Within r2SCAN, lanthanum on the hafnium site in Hf4Co7Ge6 (Im-3m) (on 1 of 8 sublattice sites) is found to have a ΔE_sub of 1.47 eV. A neutral tellurium monovacancy (site 2 of 2) in Rh2Te (P31m) (simulation box of 27 atoms) was studied in rev-vdW-DF2, where its N(E) within ~0.4 eV of EF equals 0.927 states/eV per atom.